Simulation summary

HISS gives nitrogen substituting for oxygen near the interface of amorphous HfO2 on amorphous InGa3Zn2O8 (a-InGa3Zn2O8 side, 2.3 Å from interface 1, local coordination 2 Ga + 1 In) (remark: one site in one model; includes a wider rearrangement of the stack; not converged with the cell's size; the same calculation in HSE06 missed its lab check) a transition level above valence band of amorphous InGa3Zn2O8 (+1/0) of 2.67 eV.
HISS gives copper substituting for gallium near the interface of amorphous Al2O3 on amorphous InGa3Zn2O8 (distance to interface 1 = 0.4 Å, in a-InGa3Zn2O8, O coordination number 4) (remark: one site in one model; includes a wider rearrangement of the stack; involves a charge at which the stack's own anions bond to each other; not converged with the cell's size; an unsure charge correction; a broken-symmetry spin state; its depth differs with its charge) a transition level above valence band of amorphous InGa3Zn2O8 (+4/-1) of 1.91 eV.